Computed values

Formula & Space group & Case & Method & Magnetic moment [μB per atom] & measured \\
\hline
Co & P6₃/mmc & ferromagnetic & RPBE & 1.67 & Co (phase not stated): saturation moment per atom 1.72 μB (saturation moment) \\